DFT results

orthorhombic Sr2RhPdIn4 in Amm2; r²SCAN; nearest neighbours (Rh–In): 2.76 Å; nearest neighbours (Pd–In): 2.79 Å; nearest neighbours (Sr–Rh): 3.00 Å; nearest neighbours (Sr–Pd): 3.03 Å
tetragonal GaPdIrSc in No. 119; r²SCAN; mean Bader basin volume (Sc): 9.4 Å³; mean Bader basin volume (Ir): 21.7 Å³; mean Bader basin volume (Pd): 17.6 Å³; mean Bader basin volume (Ga): 12.9 Å³
TiWCr in I4mm; r²SCAN + SOC; orbital moments (spins along c, Ti): -0.004 μB; orbital moments (spins along c, W): -0.016 μB; orbital moments (spins along c, Cr): 0.018 μB; orbital moments (spins along a, Ti): -0.001 μB; orbital moments (spins along a, W): -0.010 μB; orbital moments (spins along a, Cr): 0.000 μB
monoclinic YDy$_{2}$TbN$_{4}$ in No. 10; HSE06 (remark: 4f levels left out); computed least direct gap: 0.89 eV
tetragonal IrNi$_{3}$Mg$_{2}$Si$_{4}$ in No. 115; r²SCAN; reflectance (450 nm): 57 %; reflectance (550 nm): 59 %; reflectance (633 nm): 56 %; reflectance (650 nm): 56 %
Sr2LaGaO5 in Fmmm; r²SCAN; electrons per atom (filled shells, La 5d): 1.2; band centre from the valence band top (filled shells, La 5d): -2.40 eV; electrons per atom (filled shells, La 4f): 0.2; band centre from the valence band top (filled shells, La 4f): -1.51 eV; electrons per atom (filled shells, Ga 4s): 0.5; band centre from the valence band top (filled shells, Ga 4s): -5.42 eV
orthorhombic RuLuB$_{2}$ in No. 62; r²SCAN; electrons per atom (filled shells, B 2p): 2.5; band centre from the Fermi level (filled shells, B 2p): -4.17 eV
tetragonal PtCoP in No. 129; r²SCAN; energy of formation: -0.4 eV per atom
Zr2CuAg in P4mm; r²SCAN; field gradient Vzz (Cu): -1.66 ×10²¹ V/m²; field gradient's asymmetry (Cu): 0.00; quadrupole coupling size (Cu): 8.86 MHz; highest NQR line (Cu): 4.43 MHz; field gradient Vzz (Ag): -1.34 ×10²¹ V/m²; field gradient's asymmetry (Ag): 0.00
monoclinic Ti$_{6}$C$_{3}$ON$_{2}$ in No. 12; r²SCAN; electrons per atom (filled shells, N 2p): 4.2; band centre from the Fermi level (filled shells, N 2p): -5.10 eV
orthorhombic HfInCuTe$_{2}$S in No. 63; r²SCAN + SOC; valence spin splitting: 0.00 meV; valence spin splitting coefficient α: 0.00 eV Å; conduction spin splitting: 0.00 meV; conduction spin splitting coefficient α: 0.00 eV Å
triclinic C$_{22}$H$_{28}$I$_{2}$N$_{4}$Ni in No. 2; r²SCAN+rVV10; volume: 10 Å³ per atom